With r2SCAN+rVV10, we obtain for RbCdAuS2 in Pcca an electron density of states mass of 0.65 m_e, an effective density of conduction states at 300 K of 1.3e+19 per cm³, a distance to the next conduction band of 0.12 eV, a hole mass of 0.94 m_e, a hole density of states mass of 1.0 m_e and an effective density of valence states at 300 K of 2.6e+19 per cm³.
Calculations on lanthanum lutetium oxide in R-3c with r2SCAN shifted to the HSE06 gap yield an onset of direct absorption at 1 per μm of 5.89 eV, a calculated onset above band gap of 0.24 eV, an onset of direct absorption at 10 per μm of 6.09 eV, a direct absorption at 589 nm of 0.00 per μm and an efficiency of an ideal solar cell 0.5 μm thick by direct absorption of 0.0 %.